| Crystal | Case | Theory | Remark | Result |
|---|---|---|---|---|
| amorphous HfO2 on amorphous In2O3 | In vacancy with added 3 H (charge 0; 3.4 Å into the amorphous In2O3 from the interface; nearest its centre are H at 0.6 Å, O at 1.4 Å and H at 1.8 Å) in a stack | PBEsol on HSE06 geometries | atoms' shifts narrowly missed their lab check; one small model of the interface; includes a wider rearrangement of the stack | defect-induced O 1s BE shift in the initial-state approximation (one atom, 1.4 Å from the defect center) 0.69 eV; defect-induced O 1s BE shift in the initial-state approximation (one atom, 2.0 Å from the defect center) -0.18 eV; initial-state ΔBE(O 1s) due to the defect (single atom, lower ΔBE of 2 site types 2.3 Å from defect center) -0.03 eV; initial-state O 1s core-level shift (CLS) in binding energy due to the defect for a single atom at 2.3 Å from its centre (higher in value of 2 inequivalent sites there) 0.80 eV; defect-induced O 1s BE shift in the initial-state approximation (one atom, 2.7 Å from the defect center) 0.87 eV; defect-induced In 3d BE shift in the initial-state approximation (one atom, 2.8 Å from the defect center) 0.01 eV |
| SiO2/4H-SiC(1-100) | interstitial H (charge +1; 1.3 Å into the amorphous SiO2 from the interface; nearest its centre are H at 0.0 Å, O at 1.0 Å and O at 1.5 Å) in a stack | PBEsol on HSE06 geometries | atoms' shifts narrowly missed their lab check; one small model of the interface | defect-induced O 1s BE shift in the initial-state approximation (one atom, 1.0 Å from the defect center) 2.56 eV; defect-induced O 1s BE shift in the initial-state approximation (one atom, 1.5 Å from the defect center) 1.66 eV; defect-induced Si 2p BE shift in the initial-state approximation (one atom, 2.3 Å from the defect center) 1.06 eV; defect-induced Si 2p BE shift in the initial-state approximation (one atom, 2.5 Å from the defect center) 1.03 eV; defect-induced Si 2p BE shift in the initial-state approximation (one atom, 2.6 Å from the defect center) 0.91 eV; defect-induced O 1s BE shift in the initial-state approximation (one atom, 2.6 Å from the defect center) 0.82 eV |
| bilayer of a-Al2O3 on top of a-InGaZn4O7 | O vacancy with 2 N in place of 2 O beside it (charge +5; spin moment 1 μB; 0.9 Å into the amorphous Al2O3 from the interface; nearest its centre are N at 0.3 Å, N at 1.1 Å and Zn at 2.2 Å) in a stack | PBEsol on HSE06 geometries | atoms' shifts narrowly missed their lab check; one small model of the interface; includes a wider rearrangement of the stack; atoms move off their sites | defect-induced O 1s BE shift in the initial-state approximation (one atom, 3.5 Å from the defect center) 1.08 eV; defect-induced O 1s BE shift in the initial-state approximation (one atom, 3.6 Å from the defect center) 1.54 eV; defect-induced O 1s BE shift in the initial-state approximation (one atom, 3.7 Å from the defect center) 1.08 eV; defect-induced O 1s BE shift in the initial-state approximation (one atom, 3.8 Å from the defect center) 0.04 eV; defect-induced O 1s BE shift in the initial-state approximation (one atom, 4.1 Å from the defect center) 1.80 eV; defect-induced O 1s BE shift in the initial-state approximation (one atom, 4.2 Å from the defect center) 1.77 eV |
| bilayer of a-SiO2 on top of a-InGaZnO4 | Ga vacancy with added 3 H (charge 0; 3.0 Å into the amorphous InGaZnO4 from the interface; nearest its centre are H at 1.3 Å, O at 1.7 Å and Ga at 1.8 Å) in a stack | PBEsol on HSE06 geometries | atoms' shifts narrowly missed their lab check; one small model of the interface; includes a wider rearrangement of the stack; an unsure alignment; atoms move off their sites | defect-induced O 1s BE shift in the initial-state approximation (one atom, 1.7 Å from the defect center) 0.60 eV; defect-induced Ga 2p BE shift in the initial-state approximation (one atom, 1.8 Å from the defect center) 0.33 eV; initial-state ΔBE(O 1s) due to the defect (single atom, lower ΔBE of 2 site types 2.0 Å from defect center) -0.33 eV; initial-state O 1s core-level shift (CLS) in binding energy due to the defect for a single atom at 2.0 Å from its centre (higher in value of 2 inequivalent sites there) 0.88 eV; defect-induced O 1s BE shift in the initial-state approximation (one atom, 2.4 Å from the defect center) 0.55 eV; defect-induced O 1s BE shift in the initial-state approximation (one atom, 2.6 Å from the defect center) -0.50 eV |
| bilayer of a-HfO2 on top of a-InGa3Zn2O8 | O vacancy with added 2 F (charge 0; 1.4 Å into the amorphous InGa3Zn2O8 from the interface; nearest its centre are F at 1.1 Å, F at 1.5 Å and Ga at 2.0 Å) in a stack | PBEsol on HSE06 geometries | atoms' shifts narrowly missed their lab check; one small model of the interface; includes a wider rearrangement of the stack | initial-state ΔBE(O 1s) due to the defect (single atom, highest ΔBE of 3 site types 3.4 Å from defect center) 0.10 eV; defect-induced Zn 2p BE shift in the initial-state approximation (one atom, 3.4 Å from the defect center) 0.19 eV; defect-induced O 1s BE shift in the initial-state approximation (one atom, 3.6 Å from the defect center) 0.04 eV; defect-induced O 1s BE shift in the initial-state approximation (one atom, 3.9 Å from the defect center) -0.17 eV; defect-induced O 1s BE shift in the initial-state approximation (one atom, 4.0 Å from the defect center) -0.15 eV; defect-induced O 1s BE shift in the initial-state approximation (one atom, 4.1 Å from the defect center) 0.03 eV |
| a-HfO2/ML-WS2 | O vacancy (charge 0; 6.2 Å into the amorphous HfO2 from the interface; nearest its centre are Hf at 2.1 Å, Hf at 2.1 Å and O at 2.4 Å) in a stack | PBEsol on HSE06+D3(BJ) geometries | atoms' shifts narrowly missed their lab check; one small model of the interface | defect-induced O 1s BE shift in the initial-state approximation (one atom, 2.8 Å from the defect center) 0.11 eV; initial-state ΔBE(O 1s) due to the defect (single atom, lower ΔBE of 2 site types 2.9 Å from defect center) 0.05 eV; initial-state O 1s core-level shift (CLS) in binding energy due to the defect for a single atom at 2.9 Å from its centre (higher in value of 2 inequivalent sites there) 0.12 eV; defect-induced O 1s BE shift in the initial-state approximation (one atom, 3.3 Å from the defect center) -0.03 eV; defect-induced O 1s BE shift in the initial-state approximation (one atom, 3.4 Å from the defect center) 0.02 eV; defect-induced O 1s BE shift in the initial-state approximation (one atom, 3.6 Å from the defect center) 0.08 eV |
| (001)Si/HfSiO4 structure | Si dangling bond (backed by two Si and one O) (charge +1; 1.1 Å into the Si from the interface; nearest its centre are Si at 0.0 Å, O at 1.6 Å and Si at 2.3 Å) in a stack | PBEsol on HSE06 geometries | atoms' shifts narrowly missed their lab check; one small model of the interface | defect-induced O 1s BE shift in the initial-state approximation (one atom, 3.6 Å from the defect center) 0.19 eV; defect-induced Si 2p XPS binding energy shift in the initial-state approximation, averaged over 2 atoms located 3.7 Å from the center of the defect 0.28 eV; defect-induced O 1s BE shift in the initial-state approximation (one atom, 3.7 Å from the defect center) 0.21 eV; initial-state ΔBE(Si 2p) due to the defect (single atom, lower ΔBE of 2 site types 3.8 Å from defect center) 0.30 eV; initial-state Si 2p core-level shift (CLS) in binding energy due to the defect for a single atom at 3.8 Å from its centre (higher in value of 2 inequivalent sites there) 0.36 eV; defect-induced Si 2p XPS binding energy shift in the initial-state approximation, averaged over 2 atoms located 3.9 Å from the center of the defect 0.25 eV |
| bilayer of a-HfO2 on top of a-InGaZn4O7 | O vacancy (charge 0; 5.5 Å into the amorphous InGaZn4O7 from the interface; nearest its centre are Zn at 1.8 Å, Zn at 1.8 Å and In at 1.9 Å) in a stack | PBEsol on HSE06 geometries | atoms' shifts narrowly missed their lab check; one small model of the interface | defect-induced ΔEB(O 1s) (initial state, averaged over 2 atoms 3.3 Å from the defect center, lower of 2 distinct values there) 0.06 eV; initial-state O 1s core-level shift (CLS) in binding energy due to the defect for a single atom at 3.3 Å from its centre (higher in value of 2 inequivalent sites there) 0.13 eV; defect-induced ΔEB(O 1s) (initial state, averaged over 2 atoms 3.4 Å from the defect center, lower of 2 distinct values there) -0.07 eV; initial-state O 1s core-level shift (CLS) in binding energy due to the defect for a single atom at 3.4 Å from its centre (higher in value of 2 inequivalent sites there) 0.09 eV; defect-induced Zn 2p BE shift in the initial-state approximation (one atom, 3.4 Å from the defect center) 0.03 eV; defect-induced O 1s XPS binding energy shift in the initial-state approximation, averaged over 2 atoms located 3.5 Å from the center of the defect -0.01 eV |
| orthorhombic Hf0.5Zr0.5O2(100) on amorphous SiO2 | O vacancy with added 2 F (charge +2; 0.3 Å into the orthorhombic Hf0.5Zr0.5O2 from the interface; nearest its centre are F at 1.3 Å, Hf at 1.3 Å and O at 1.7 Å) in a stack | PBEsol on HSE06 geometries | atoms' shifts narrowly missed their lab check; one small model of the interface; the alloy is an ordered stand-in; the defect has rebonded away from its first site | initial-state O 1s core-level shift (CLS) in binding energy due to the defect for a single atom at 5.1 Å from its centre (higher in value of 2 inequivalent sites there) 0.41 eV |
| SiO2 on Si(001) (model 3) | Si vacancy with added 3 H (charge -1; 3.3 Å into the Si from the interface; nearest its centre are H at 1.1 Å, H at 1.1 Å and H at 1.1 Å) in a stack | PBEsol on HSE06 geometries | atoms' shifts narrowly missed their lab check; one small model of the interface | defect-induced O 1s BE shift in the initial-state approximation (one atom, 4.2 Å from the defect center) -0.26 eV; defect-induced O 1s BE shift in the initial-state approximation (one atom, 4.5 Å from the defect center) -0.25 eV; defect-induced Si 2p XPS binding energy shift in the initial-state approximation, averaged over 2 atoms located 4.7 Å from the center of the defect -0.30 eV |